Simulation summary

orthorhombic ordered Hf0.25Zr0.25Ti0.5O2 [C222, orthorhombic] / PBE (remark: doubtful: the cell and its end members may not have kept one structure) / energy of mixing from HfTiO4 and ZrTiO4 in the I-4m2 structure: 0.600 meV/atom